[r²SCAN] AlMg6Li12 in #148: 1/α at 30.4 nm (TDDFT) = 1444.2 nm, 1/α at 58.4 nm (TDDFT) = 444.5 nm, TD-DFT reflectivity R at λ = 30.4 nm = 0.00 %, TD-DFT reflectivity R at λ = 58.4 nm = 0.30 %, absorption length ratio L_abs(30.4 nm)/L_abs(58.4 nm) = 3.2
[r²SCAN] RuP in Pnma: 1/α at 30.4 nm (TDDFT) = 23.4 nm, 1/α at 58.4 nm (TDDFT) = 6.9 nm, TD-DFT reflectivity R at λ = 30.4 nm = 0.87 %, TD-DFT reflectivity R at λ = 58.4 nm = 34.2 %
[r²SCAN] Ag2FeGeSe4 in Pmn21: 1/α at 30.4 nm (TDDFT) = 38.9 nm, 1/α at 58.4 nm (TDDFT) = 18.9 nm, TD-DFT reflectivity R at λ = 30.4 nm = 0.20 %, TD-DFT reflectivity R at λ = 58.4 nm = 4.4 %
[r²SCAN] α-Zr in #194: 1/α at 30.4 nm (TDDFT) = 9.2 nm, 1/α at 58.4 nm (TDDFT) = 66.0 nm, TD-DFT reflectivity R at λ = 30.4 nm = 2.86 %, TD-DFT reflectivity R at λ = 58.4 nm = 1.42 %
[r²SCAN] GeMoO4 in #109: 1/α at 30.4 nm (TDDFT) = 11.4 nm, 1/α at 58.4 nm (TDDFT) = 6.1 nm, TD-DFT reflectivity R at λ = 30.4 nm = 1.7 %, TD-DFT reflectivity R at λ = 58.4 nm = 16.8 %
[r²SCAN] AlFe4 in #87: 1/α at 30.4 nm (TDDFT) = 25.0 nm, 1/α at 58.4 nm (TDDFT) = 11.0 nm, TD-DFT reflectivity R at λ = 30.4 nm = 0.47 %, TD-DFT reflectivity R at λ = 58.4 nm = 9.4 %
[r²SCAN] SnSi3 in Pm-3m: 1/α at 30.4 nm (TDDFT) = 64.2 nm, 1/α at 58.4 nm (TDDFT) = 215.2 nm, TD-DFT reflectivity R at λ = 30.4 nm = 0.14 %, TD-DFT reflectivity R at λ = 58.4 nm = 3.3 %
[r²SCAN] MnBaTe2 in #62: 1/α at 30.4 nm (TDDFT) = 68.1 nm, 1/α at 58.4 nm (TDDFT) = 15.0 nm, TD-DFT reflectivity R at λ = 30.4 nm = 0.11 %, TD-DFT reflectivity R at λ = 58.4 nm = 4.7 %
[r²SCAN] Co20Mn3B6 in #225: 1/α at 30.4 nm (TDDFT) = 18.5 nm, 1/α at 58.4 nm (TDDFT) = 6.4 nm, TD-DFT reflectivity R at λ = 30.4 nm = 1.05 %, TD-DFT reflectivity R at λ = 58.4 nm = 20.2 %
[r²SCAN] B20 OsSi: 1/α at 30.4 nm (TDDFT) = 24.2 nm, 1/α at 58.4 nm (TDDFT) = 6.8 nm, TD-DFT reflectivity R at λ = 30.4 nm = 1.23 %, TD-DFT reflectivity R at λ = 58.4 nm = 39.9 %
[r²SCAN] Hf2GeSi3 in #20: 1/α at 30.4 nm (TDDFT) = 13.0 nm, 1/α at 58.4 nm (TDDFT) = 61.0 nm, TD-DFT reflectivity R at λ = 30.4 nm = 0.92 %, TD-DFT reflectivity R at λ = 58.4 nm = 11.1 %
[r²SCAN] Mo2Ca3O7 in #36: 1/α at 30.4 nm (TDDFT) = 10.3 nm, 1/α at 58.4 nm (TDDFT) = 9.5 nm, TD-DFT reflectivity R at λ = 30.4 nm = 3.36 %, TD-DFT reflectivity R at λ = 58.4 nm = 5.61 %
[r²SCAN] GdCsSiS4 in #19: 1/α at 30.4 nm (TDDFT) = 65.2 nm, 1/α at 58.4 nm (TDDFT) = 15.5 nm, TD-DFT reflectivity R at λ = 30.4 nm = 0.40 %, TD-DFT reflectivity R at λ = 58.4 nm = 8.2 %
[r²SCAN] Cu2FeGeS4 in Pmn21: 1/α at 30.4 nm (TDDFT) = 54.9 nm, 1/α at 58.4 nm (TDDFT) = 15.6 nm, TD-DFT reflectivity R at λ = 30.4 nm = 0.25 %, TD-DFT reflectivity R at λ = 58.4 nm = 10.1 %
[r²SCAN] ScLiS2 in #166: 1/α at 30.4 nm (TDDFT) = 21.1 nm, 1/α at 58.4 nm (TDDFT) = 16.9 nm, TD-DFT reflectivity R at λ = 30.4 nm = 0.50 %, TD-DFT reflectivity R at λ = 58.4 nm = 10.9 %
[r²SCAN] Al5Se8 in #216: 1/α at 30.4 nm (TDDFT) = 306.5 nm, 1/α at 58.4 nm (TDDFT) = 27.1 nm, TD-DFT reflectivity R at λ = 30.4 nm = 0.23 %, TD-DFT reflectivity R at λ = 58.4 nm = 7.3 %
[r²SCAN] MnCo4S8 in #12: 1/α at 30.4 nm (TDDFT) = 54.2 nm, 1/α at 58.4 nm (TDDFT) = 8.0 nm, TD-DFT reflectivity R at λ = 30.4 nm = 0.46 %, TD-DFT reflectivity R at λ = 58.4 nm = 26.8 %
[r²SCAN] Al5Ir in #140: 1/α at 30.4 nm (TDDFT) = 57.7 nm, 1/α at 58.4 nm (TDDFT) = 37.5 nm, TD-DFT reflectivity R at λ = 30.4 nm = 0.27 %, TD-DFT reflectivity R at λ = 58.4 nm = 4.5 %
[r²SCAN] BaRhSn in P21/c: 1/α at 30.4 nm (TDDFT) = 24.5 nm, 1/α at 58.4 nm (TDDFT) = 9.1 nm, TD-DFT reflectivity R at λ = 30.4 nm = 0.44 %, TD-DFT reflectivity R at λ = 58.4 nm = 6.5 %
[r²SCAN] Al2AsP in #115: 1/α at 30.4 nm (TDDFT) = 176.8 nm, 1/α at 58.4 nm (TDDFT) = 67.0 nm, TD-DFT reflectivity R at λ = 30.4 nm = 0.13 %, TD-DFT reflectivity R at λ = 58.4 nm = 4.4 %
[r²SCAN] YbC6 in #194: 1/α at 30.4 nm (TDDFT) = 14.4 nm, 1/α at 58.4 nm (TDDFT) = 7.1 nm, TD-DFT reflectivity R at λ = 30.4 nm = 2.36 %, TD-DFT reflectivity R at λ = 58.4 nm = 15.7 %
[r²SCAN] UH8C6O6 in #2: 1/α at 30.4 nm (TDDFT) = 21.8 nm, 1/α at 58.4 nm (TDDFT) = 10.8 nm, TD-DFT reflectivity R at λ = 30.4 nm = 0.84 %, TD-DFT reflectivity R at λ = 58.4 nm = 5.5 %
[r²SCAN] W3Si4 in #139: 1/α at 30.4 nm (TDDFT) = 32.7 nm, 1/α at 58.4 nm (TDDFT) = 10.3 nm, TD-DFT reflectivity R at λ = 30.4 nm = 0.15 %, TD-DFT reflectivity R at λ = 58.4 nm = 53.2 %
[r²SCAN] IrRu3O8 in #71: 1/α at 30.4 nm (TDDFT) = 12.2 nm, 1/α at 58.4 nm (TDDFT) = 6.4 nm, TD-DFT reflectivity R at λ = 30.4 nm = 1.85 %, TD-DFT reflectivity R at λ = 58.4 nm = 12.3 %
[r²SCAN] MnCrB3 in #63: 1/α at 30.4 nm (TDDFT) = 29.0 nm, 1/α at 58.4 nm (TDDFT) = 6.1 nm, TD-DFT reflectivity R at λ = 30.4 nm = 0.75 %, TD-DFT reflectivity R at λ = 58.4 nm = 37.7 %
[r²SCAN] ThAl2 in Fd-3m: 1/α at 30.4 nm (TDDFT) = 48.3 nm, 1/α at 58.4 nm (TDDFT) = 30.3 nm, TD-DFT reflectivity R at λ = 30.4 nm = 0.72 %, TD-DFT reflectivity R at λ = 58.4 nm = 2.64 %
[r²SCAN] Y2NpS3 in I4/mmm: 1/α at 30.4 nm (TDDFT) = 19.0 nm, 1/α at 58.4 nm (TDDFT) = 15.4 nm, TD-DFT reflectivity R at λ = 30.4 nm = 1.57 %, TD-DFT reflectivity R at λ = 58.4 nm = 6.1 %